First-principles data

Compound & Symmetry & System & Method & Result \\
\hline
CaZn2Ga3 & #191 & - & DFT-r2SCAN & density of states within about 0.4 eV of the Fermi level 0.313 states/eV per atom \\
Zr2Pt2GaAl & #38 & - & SOGGA & density of states within about 0.4 eV of the Fermi level 0.635 states/eV per atom \\
HfPd9Bi2 & #123 & - & rMS-RPBEl & density of states within about 0.4 eV of the Fermi level 0.480 states/eV per atom \\
Nb6CP2 & #12 & neutral vacancy on the niobium sublattice (V_Nb) (3-fold site), supercell size: 27 atoms & HSEsol & density of states within about 0.4 eV of the Fermi level 0.403 states/eV per atom \\
FeIr2 & #11 & - & DFT-PBEsol & density of states within about 0.4 eV of the Fermi level 1.081 states/eV per atom; largest spin moment on one atom 2.241 μB \\
Ir5Ni & #6 & - & DFT-r2SCAN & density of states within about 0.4 eV of the Fermi level 1.283 states/eV per atom \\
VTa4NbC6 & #156 & titanium incorporated on the vanadium sublattice (Ti_V), 1-in-4 replacement & DFT-r2SCAN & density of states within about 0.4 eV of the Fermi level 0.327 states/eV per atom \\
YPd3Au4 & #12 & neutral yttrium on the palladium site (Y_Pd) (next to 8 Au and 4 Pd), supercell size: 32 atoms & DFT-PBEsol & density of states within about 0.4 eV of the Fermi level 0.422 states/eV per atom \\